Computed values

gaseous SbH2Cl, name: chlorodihydridoantimony
functional: binary-encounter-Bethe (BEB) theory on Hartree-Fock orbitals with an ωB97M-V threshold
remark: not checked against measurements
electron-impact TICS at 70 eV: 8.46 Å²
electron-impact TICS at 100 eV: 7.86 Å²
electron-impact TICS at 200 eV: 5.82 Å²
electron-impact TICS at 500 eV: 3.23 Å²
electron-impact TICS at 1000 eV: 1.91 Å²

Si(100)-(2×1) with the dangling bond of each dimer atom saturated by H, band of the antisymmetric C-H stretch of CH3 bonded to N (the higher in wavenumber of 2 such; one mode per cell) at the reacting site after the step Si-H* + Hf(NEtMe)4 → Si-Hf(NEtMe)3* + HNEtMe, A_cell = 1.2 nm²
functional: rev-vdW-DF2
remark: the product may have lower forms
ν̃_harm: 2994 cm⁻¹

pristine GaAs(001) c(4×4)β, reaction Zn(CH3)2(g) → ZnCH3* + CH3* (dissociative adsorption) at the two atoms of one dimer (bare As and bare As), at the center dimer of a dimer block, 1.28 nm² supercell
functional: r2SCAN+rVV10
remark: other bonds change too
new Zn-As bond length in the product: 2.60 Å
new C-As bond length in the product: 1.96 Å

Ru(CH2CHCHCHCHCH)(CO)3 (with cyclic CH2CHCHCHCHCH) adsorbed on the Ru(0001) slab
functional: r2SCAN+rVV10//rev-vdW-DF2
remark: the same calculation in rev-vdW-DF2 missed its lab check; some starts fell apart, so it may be short-lived
formation energy referenced to solid Ru and gas-phase CH4, H2O and H2: 9.54 eV

an interstitial O2 molecule in amorphous In-Ga-Zn oxide (In:Ga:Zn = 5:1:6), charge -2, as a peroxide ion, with O bonded to Zn at 2.04 Å, In at 2.28 Å, and O bonded to Zn at 1.97 Å, In at 2.51 Å
functional: r2SCAN meta-GGA
remark: a learned potential made the glass; in a larger cell the conduction band may take its electrons
bond length d(O-O): 1.491 Å
harmonic wavenumber of the highest localised defect vibration (host immobilised): 858 cm⁻¹
mean q_Bader of that O: -0.71 e

gaseous MoCl(OtBu), name: (tert-butoxo)chloromolybdenum
functional: ωB97M-V//ωB97X-D3(BJ)
remark: not checked against measurements
AEA: 1.42 eV

wet chemical oxidation of the Si-Si bond of SiH2(OH)-SiF3 (Si cluster model) with aqueous H2O2, reactants plus 3 explicit H2O, etchant conc. 1 M, multistep oxidative route
functional: ωB97M-V/C-PCM//B3LYP-D4
remark: this method missed its lab check
Gibbs energy of activation at 25 °C taken as the largest increase from the reactants or any preceding minimum: 56.3 kJ mol⁻¹
decadic logarithm of the Eyring–Polanyi rate per bond in s⁻¹ at 25 °C with etchant at 1 mol dm⁻³: 2.9

Sb segregated at the Σ5 (310)[001] symmetric tilt grain boundary in fcc Cu, X_Cu substitutional at the GB, distance to GB plane 1.1 Å, one X atom per 0.81 nm²
functional: r2SCAN meta-GGA
remark: this method missed its lab check
ΔE_seg (bulk Cu substitutional reference, negative = exothermic segregation): -0.61 eV

Cu_6 on the α-cristobalite SiO2(101) surface, surface Cl concentration 4.9 nm⁻², lowest-energy isomer identified, without surface reaction
functional: DFT (PBEsol)
remark: the same calculation in r2SCAN+rVV10 missed its lab check
island binding energy per atom with respect to well-separated adatoms (> 0 if bound): 2.15 eV
energy per atom relative to the bulk metal: 1.76 eV
Eb = (E_slab + n E_atom − E_cluster/slab)/n: 2.31 eV

wurtzite AlN in P63mc, #186, (O_N + Ga_Al) complex, charge +1, atom: Ga with 3 N at 1.90 to 1.91 Å and 1 O at 2.09 Å, part of the defect
functional: PBEsol ΔSCF on r2SCAN geometries
remark: such values missed their lab check, which had only other elements
Ga 2p core-level shift with respect to Ga_Al in the 0 charge state: 1.11 eV

hexagonal GaN, interstitial Ge (Ge_i) diffusion, path: the lowest for long-range travel within one plane, charge +2
functional: HSE06 hybrid DFT
remark: not checked against measurements
migration barrier Em: 0.83 eV

Si2N2O in the amorphous state, one H2O molecule, saddle-point configuration at one model cell's migration bottleneck, inside a ring containing 7 Si, 5 N and 2 O, centre 1.89 Å from the nearest atom of the guest-free glass, minimum guest–host distance 1.29 Å (H–O)
functional: r2SCAN+rVV10
remark: a learned potential made the glass; for the intact gas, which may also react with the glass
7th highest harmonic eigenfrequency of the guest with the glass immobilised: 620 cm⁻¹
8th highest harmonic eigenfrequency of the guest with the glass immobilised: 490 cm⁻¹